Computed values

r2SCAN gives a Ba$_{\mathrm{Sr}}$ center in Sr$_2$CaO$_3$ (space group P$\bar{3}$m1) (1 of 8 replaced) an a-axis length of 3.585 Å, a unit-cell parameter c of 8.812 Å, an average distance from the dopant site to its 6 nearest neighbors of 2.642 Å and a lattice volume change on a per-atom basis of 2.103 %. PBEsol predicts that La9ScSn2 (space group P4/mmm) has an a-axis length of 4.960 Å and a unit-cell parameter c of 14.98 Å. r2SCAN predicts that a Sb$_{\mathrm{Sn}}$ center in SnSi$_4$ (space group Imm2) (1 of 10 replaced) has an a-axis length of 4.005 Å, a length of lattice vector b of 20.11 Å, a unit-cell parameter c of 5.627 Å, an average distance from the dopant site to its 4 nearest neighbors of 2.599 Å and a lattice volume change on a per-atom basis of -0.224 %. r2SCAN predicts that ScO (scandium(II) oxide) (space group R$\bar{3}$m) has an a-axis length of 3.292 Å and a unit-cell parameter c of 18.18 Å.